DFT results

Within DFT (PBEsol), Zn2GaAl3O8 (R-3m) is found to have a lowest optical phonon at the zone centre (negative if imaginary) of 177.4 cm⁻¹, a mean electronic relative permittivity of 3.631, a long-wavelength refractive index (mean over directions) of 1.905 and a birefringence (extraordinary less ordinary index) of 0.030.